Simulation summary

An O atom (of a hydroxyl; neighbours Ga at 1.90 Å (which has 4 O), In at 2.25 Å (6 O); H at 0.988 Å; 0.99 Å from the defect) at interstitial H (charge -1; as a hydroxyl; nearest metals Ga at 2.4 Å, In at 2.6 Å, Ga at 2.7 Å, Zn at 2.8 Å and In at 3.3 Å) in a-InGaZnO4 was studied in LAK on r²SCAN geometries (remark: such values missed their lab check; a learned potential made the glass; it may ionize in a larger cell; metals trap two of the electrons, and in HSE06 such forms are almost never as stable as charge +1), where its quadrupole coupling C_Q of ¹⁷O equals 6.29 MHz and its field-gradient asymmetry η equals 0.82.